Calculated properties

adsorbed TaCl2 on ε-TaN(10-11) (N termination) was studied in rev-vdW-DF2, where its net Bader charge of the adsorbate equals 0.38 e, its ΔΦ upon adsorption (1 adsorbate per 1.12 nm²) equals 0.53 eV and its largest harmonic frequency of the adsorbed species equals 355 1/cm.
A surface Ru atom (bonded to 9 Ru, and to C of the adsorbate; level with the adsorbate-free surface's top heavy atom; one of 3 alike) beside reacted HfCp2Me2 (split into C11H13Hf (on Ru) and CH3 (on Ru)) on clean (0001) surface of ruthenium (0.99 nm⁻² coverage) was studied in RPBE ΔSCF on r²SCAN+rVV10 geometries (remark: its lab check passed, but had no case like this; other products may be lower), where its Ru 3d5/2 core-level binding energy relative to E_F (calibrated against one experimental peak) equals 279.78 eV and its Ru 3d5/2 relative binding energy (substrate line set to zero) equals -0.22 eV.
Within PBE0-D3(BJ)//ωB97X-D3(BJ), the Cl-loss channel forming Ge(NH2)⁻ in DEA to gaseous GeCl(NH2) (remark: not checked against measurements) is found to have a thermochemical threshold at 0 K of 3.89 eV.
Within RPBE//rev-vdW-DF2, *CH3NCH → *CH2NCH + *H on the Al/Ir-terminated IrAl(110) facet is found to have a barrier height from the adsorbed reactant to the transition state of 1.24 eV.
A vacancy of N next to interstitial H in wurtzite GaN [P63mc] (charge +1, spin 1/2, about Cs symmetry, nucleus: Ga with 4 N at 1.94 to 1.95 Å, 3.12 Å from the atom with the most spin, mean of 2 alike) was studied in DD-PBE0 on HSE06 geometries (remark: this charge is never the stable one), where its ∫(ρ↑ − ρ↓) dV over the atom's Voronoi cell equals 0.007 electrons.
A Hf atom (bonded to 7 O at 2.17 to 2.32 Å and 1 N at 2.39 Å; 2.7 Å into the amorphous HfO2 from the electrode's outer plane) in a stack of HfO2 (amorphous) contacted on both sides by TaN(001) was studied in r²SCAN ΔSCF (remark: atoms' shifts narrowly missed their lab check; one small model of the interface; the oxide's binding energies are probably too high), where its Hf 4f binding-energy shift from gaseous HfF4 (Fermi-level reference for the solid, vacuum-level reference for the gas) equals -8.70 eV.
Within r2SCAN, an O atom (bonded to 3 Ga; 2.88 Å from the defect) at interstitial H (charge +1; as a hydroxyl; nearest metals Ga at 2.3 Å, Ga at 2.4 Å, Ga at 2.4 Å, Ga at 2.8 Å and Ga at 3.0 Å) in non-crystalline Ga2O3 (remark: such values missed their lab check; a learned potential made the glass) is found to have an electric quadrupole coupling constant C_Q of the O-17 nucleus of 4.28 MHz and a η (EFG) of 0.45.
gaseous Nb(NtBu) (name: (tert-butylimido)niobium) was studied in ωB97M-V//ωB97X-D3(BJ), where its spin multiplicity of the ground state equals 4.
Co(CO)(NO)(PF3)(g) dissociating to Co(CO)(NO)(g) and PF3(g) was studied in ωB97M-V//ωB97X-D3(BJ) (remark: not checked against measurements; spin-contaminated), where its bond dissociation energy at 0 K equals 1.14 eV.
An O atom (bonded to 3 In and 1 Zn at 2.04 to 2.33 Å) in amorphous In-Ga-Zn-O (In:Ga:Zn = 2:1:2) (pristine, quenched model 4) was studied in HSE06 on r²SCAN geometries (remark: such values missed their lab check; a learned potential made the glass), where its electric quadrupole coupling constant C_Q of the O-17 nucleus equals 3.72 MHz.
Within r2SCAN, a Ga atom (bonded to 5 O; 3.71 Å from the defect) at interstitial H (charge -1; as H on metal; nearest metals Ga at 1.6 Å, Zn at 1.8 Å, Ga at 2.9 Å, Ga at 3.2 Å and Zn at 3.2 Å) in a-Ga-Zn-O (cation ratio Ga:Zn = 2:1) (remark: such values missed their lab check; a learned potential made the glass; usually not the lowest form at this charge; includes a lasting rearrangement of the glass) is found to have a ⁷¹Ga quadrupolar coupling constant C_Q of -13.5 MHz and a η (EFG) of 0.64.
Within r²SCAN-D4//ωB97X-D3(BJ), gaseous tBuNH2 (name: tert-butylamine) (remark: this method's mean absolute error is over its lab check's limit) is found to have a vertical ionization potential of 9.00 eV.